otherwise H-covered 4H-SiC(000-1), reaction F* + H* → HF(g) (recombinative desorption) at two neighbouring top atoms (C-F and C-H), 0.98 nm² cell; transition-state theory on HSE06-D3(BJ)//r²SCAN+rVV10 (remark: r2SCAN+rVV10 missed its lab check on barriers; a spin crossing wasn't calculated; its electronic state is in doubt); decadic logarithm of the unimolecular rate constant in s⁻¹ for barrier crossing at 1100 °C 3.2; decadic logarithm of the unimolecular rate constant in s⁻¹ for barrier crossing at 1350 °C 5.0; decadic logarithm of the unimolecular rate constant in s⁻¹ for barrier crossing at 1600 °C 6.4
(0001) surface of β-Si₃N₄ terminated by NH₂ (6.0 nm⁻²) and NH (6.0 nm⁻²), etch step (*N)2(*NH)SiH + H2O(g) → (*N)2SiH(OH)···*NH2 (H2O adding across the Si-N back bond (to *NH)), A_cell = 1.50 nm²; transition-state theory on HSE06-D3(BJ)//r²SCAN+rVV10 with a CCSD(T) cluster correction (remark: r2SCAN+rVV10 missed its lab check on barriers); log₁₀ of the surface reaction rate constant k (s⁻¹) from the adsorbed state at 25 °C -18.4; log₁₀ of the surface reaction rate constant k (s⁻¹) from the adsorbed state at 250 °C -5.2
fluorinated bixbyite In2O3(111), with 3.4 F per nm², ligand transfer F* + HI → I* + HF, which hands I to a top In atom (originally bonded to 3 O and 3 F), 1.78 nm² cell; transition-state theory on r²SCAN+rVV10 (remark: this method missed its lab check on barriers; the reagent may bind far more strongly at the surface's O); log10 k (k in s⁻¹) at 150 °C, starting from the adsorbed state 5.8; log10 k (k in s⁻¹) at 250 °C, starting from the adsorbed state 7.0; log10 k (k in s⁻¹) at 350 °C, starting from the adsorbed state 7.8
(0001)-oriented α-Al₂O₃ with a hydroxylated surface, 15.3 bridge-bonded OH per nm², reaction O-Al(OiPr)2* + H2O → O-Al(OH)(OiPr)* + iPrOH (co-reactant's ligand exchange; following O-H* + Al(OiPr)3 → O-Al(OiPr)2* + iPrOH; the grafted Al is bonded to one O and two OH of the surface), in-plane supercell area 1.37 nm²; transition-state theory on ωB97M-V//r²SCAN+rVV10 (remark: r2SCAN+rVV10 missed its lab check on barriers; the products lie above the transition state); log10 k (s⁻¹) for barrier crossing from the adsorbed state, 300 °C 9.5; log10 k (s⁻¹) for barrier crossing from the adsorbed state, 400 °C 10.0
otherwise clean GaAs(110) surface, reaction H* + H* → H2(g) (recombinative desorption) at two bonded surface atoms (In-H and As-H), in-plane supercell area 1.35 nm²; transition-state theory on RPBE//r²SCAN+rVV10 (remark: r2SCAN+rVV10 missed its lab check on barriers; a higher saddle may lie on the way); common logarithm of the reaction rate constant over the barrier (s⁻¹) at T = 400 °C 3.6; common logarithm of the reaction rate constant over the barrier (s⁻¹) at T = 550 °C 5.3; common logarithm of the reaction rate constant over the barrier (s⁻¹) at T = 700 °C 6.6
α-cristobalite SiO2(101) with 4.9 single silanols per nm², reaction O-WF5* + Me2NNH2 → O-WF4(NHNMe2)* + HF (co-reactant's ligand exchange; following O-H* + WF6 → O-WF5* + HF; the grafted W is bonded to one O of the surface), 1.63 nm² cell; transition-state theory on rev-vdW-DF2//r²SCAN+rVV10 (remark: r2SCAN+rVV10 missed its lab check on barriers); log10 k for the surface reaction of the adsorbed reactant (k in s⁻¹, 100 °C) -1.3; log10 k for the surface reaction of the adsorbed reactant (k in s⁻¹, 200 °C) 1.2; log10 k for the surface reaction of the adsorbed reactant (k in s⁻¹, 300 °C) 2.8; log10 k for the surface reaction of the adsorbed reactant (k in s⁻¹, 400 °C) 3.9
otherwise clean InP(111)A-2×2, reaction C2H5* + H* → C2H6(g) (recombinative desorption) at two bonded surface atoms (In-C2H5 and P-H), 1.80 nm² cell; transition-state theory on HSE06-D3(BJ)//r²SCAN+rVV10 (remark: r2SCAN+rVV10 missed its lab check on barriers; a higher saddle may lie on the way); common logarithm of the reaction rate constant over the barrier (s⁻¹) at T = 400 °C 0.8; common logarithm of the reaction rate constant over the barrier (s⁻¹) at T = 550 °C 3.0; common logarithm of the reaction rate constant over the barrier (s⁻¹) at T = 700 °C 4.6
clean tungsten (110) surface, reaction NH2* → NH* + H* (ligand's decomposition on a metal; following NH3 → NH2* + H), in-plane supercell area 1.13 nm²; transition-state theory on RPBE//r²SCAN+rVV10 (remark: not checked against measurements); common logarithm of the reaction rate constant over the barrier (s⁻¹) at T = 100 °C 6.5; common logarithm of the reaction rate constant over the barrier (s⁻¹) at T = 200 °C 7.9; common logarithm of the reaction rate constant over the barrier (s⁻¹) at T = 300 °C 8.9; common logarithm of the reaction rate constant over the barrier (s⁻¹) at T = 400 °C 9.5
(100) surface of Si₀.₅Ge₀.₅ whose dimers each carry OH on silicon and H on germanium, on alternate sides of the row, etch step (*GeH)(*Si)2Si(OH) + HF(g) + H2O(g) → (*GeH)(*Si)SiF(OH) + *SiH + H2O(g) (HF breaking the Si-Si back bond, with H2O as the proton's relay), Si site, nearest neighbors before the step: O 1.66 Å, Si 2.35 Å, Si 2.36 Å, Ge 2.47 Å, bond broken: 2.35 Å, cell area: 1.22 nm²; transition-state theory on RPBE//r²SCAN+rVV10 (remark: r2SCAN+rVV10 missed its lab check on barriers; one random arrangement of the alloy; other bonds change too); log₁₀ of the surface reaction rate constant k (s⁻¹) from the adsorbed state at 25 °C -15.1; log₁₀ of the surface reaction rate constant k (s⁻¹) from the adsorbed state at 250 °C -2.9; log₁₀ of the surface reaction rate constant k (s⁻¹) from the adsorbed state at 600 °C 3.6
hydrogen-passivated germanium (110) surface outside the reaction site, reaction GeCl2(g) → GeCl2* (addition to dangling bonds; the Ge atom bridges the two sites) at two bonded surface atoms (bare Ge and bare Ge), in-plane supercell area 1.36 nm²; transition-state theory on HSE06-D3(BJ)//r²SCAN+rVV10 (remark: r2SCAN+rVV10 missed its lab check on barriers; a barrierless path may exist; a lower path may exist); log10 k (s⁻¹) for barrier crossing from the adsorbed state, 300 °C 10.6; log10 k (s⁻¹) for barrier crossing from the adsorbed state, 400 °C 10.9; log10 k (s⁻¹) for barrier crossing from the adsorbed state, 500 °C 11.1
pristine wurtzite ZnO(101̄0), reaction WF5* → WF4* + F* (further dissociation; following WF6 → WF5* + F*; the grafted W is bonded to one O of the surface), in-plane supercell area 1.34 nm²; transition-state theory on rev-vdW-DF2//r²SCAN+rVV10 (remark: not checked against measurements); log k (base 10, s⁻¹) relative to an intermediate as the starting state, T = 100 °C 6.4; log k (base 10, s⁻¹) relative to an intermediate as the starting state, T = 200 °C 7.9; log k (base 10, s⁻¹) relative to an intermediate as the starting state, T = 300 °C 8.9; log k (base 10, s⁻¹) relative to an intermediate as the starting state, T = 400 °C 9.6
bare bixbyite Y₂O₃(111) surface, ligand transfer O* + NbCl5 → O-NbCl4* + Cl*, which hands Cl to a top Y atom (originally bonded to 5 O), 1.94 nm² slab cell; transition-state theory on r²SCAN+rVV10 (remark: not checked against measurements; a higher saddle may lie on the way; the ligand ends on another atom); log10 k (k in s⁻¹) at 150 °C, starting from the adsorbed state -6.7; log10 k (k in s⁻¹) at 250 °C, starting from the adsorbed state -3.0; log10 k (k in s⁻¹) at 350 °C, starting from the adsorbed state -0.5